## lead monoselenide (PbSe), free-standing 2D crystal, two layers, parallel, Pb over a hollow
DFT-LDA results
adhesion energy between the two layers: 0.313 J/m2

## WSeTe, free-standing 2D crystal, two layers, turned 180°, Te over a hollow
PBE+D3(BJ) results
adhesion energy between the two layers: 0.520 J/m2

## SnSb2Te4, free-standing 2D crystal, two layers, parallel, Te over Te
rVV10 results
adhesion energy between the two layers: 0.249 J/m2

## Ga2SeS, sheet, two layers, parallel, S over a hollow
MACE-MPA-0+D3(BJ) (machine-learned potential) results
adhesion energy between the two layers: 0.310 J/m2

## dibismuth tritelluride (Bi2Te3), free-standing 2D crystal, two layers, turned 180°, Te over Bi
SevenNet-0+D3(BJ) (machine-learned potential) results
adhesion energy between the two layers: 0.388 J/m2

## PtSSe, sheet, two layers, turned 180°, Se over Pt
PBE+D3(BJ) results
adhesion energy between the two layers: 0.485 J/m2

## BiSbSe3, free-standing 2D crystal, two layers, turned 180°, Se over Se
PBE+D3(BJ) results
adhesion energy between the two layers: 0.220 J/m2

## InS, sheet, two layers, turned 180°, S over In
MACE-MPA-0+D3(BJ) (machine-learned potential) results
adhesion energy between the two layers: 0.333 J/m2

## Bi2Se2Te, free-standing 2D crystal, two layers, parallel, Se over Se
vdW-DF-cx results
adhesion energy between the two layers: 0.211 J/m2

## InGaSeTe, sheet, two layers, turned 180°, Te over a hollow
MACE-MPA-0+D3(BJ) (machine-learned potential) results
adhesion energy between the two layers: 0.281 J/m2

## dibismuth triselenide (Bi2Se3), free-standing 2D crystal, two layers, parallel, Se over Se
PBE+D4 results
adhesion energy between the two layers: 0.202 J/m2

## Sb2SeTe2, free-standing 2D crystal, two layers, turned 180°, Te over Sb
SevenNet-l3i5+D3(BJ) (machine-learned potential) results
adhesion energy between the two layers: 0.370 J/m2

## ScGe2SbS5, sheet, two layers, turned 180°, S over S
r2SCAN+rVV10 results
adhesion energy between the two layers: 0.183 J/m2

## SbNbC2, free-standing 2D crystal, two layers, parallel, Sb over Nb
PBE+D3(BJ) results
adhesion energy between the two layers: 0.900 J/m2

## BiSbSeTe2, free-standing 2D crystal, two layers, parallel, Te over Se
PBE+D3(BJ) results
adhesion energy between the two layers: 0.437 J/m2

## InGaSTe, sheet, two layers, turned 180°, S over Te
PET-OMat-S+D3(BJ) (machine-learned potential) results
adhesion energy between the two layers: 0.188 J/m2

## ScBiSe2Te, sheet, two layers, parallel, Te over Sc
PBE+D3(BJ) results
adhesion energy between the two layers: 0.378 J/m2

## indium(II) selenide (InSe), free-standing 2D crystal, two layers, parallel, Se over In
r2SCAN+rVV10 results
adhesion energy between the two layers: 0.235 J/m2

## In2TeSe, free-standing 2D crystal, two layers, parallel, Se over a hollow
PBE+D3(BJ) results
adhesion energy between the two layers: 0.302 J/m2

## moly disulfide (MoS2), free-standing 2D crystal, two layers, turned 180°, S over a hollow
MACE-MPA-0+D3(BJ) (machine-learned potential) results
adhesion energy between the two layers: 0.573 J/m2

## platinic oxide (PtO2), free-standing 2D crystal, two layers, turned 180°, O over a deeper O
vdW-DF-C09 results
adhesion energy between the two layers: 0.651 J/m2

## BiSbTe3, free-standing 2D crystal, two layers, turned 180°, Te over a deeper Te
PBE+D3(BJ) results
adhesion energy between the two layers: 0.427 J/m2

## zirconium disulphide (ZrS2), free-standing 2D crystal, two layers, parallel, S over Zr
PET-MAD-S 1.6+D3(BJ) (machine-learned potential) results
adhesion energy between the two layers: 0.315 J/m2

## HfS2, sheet, two layers, parallel, S over S
PET-MAD-S 1.6+D3(BJ) (machine-learned potential) results
adhesion energy between the two layers: 0.222 J/m2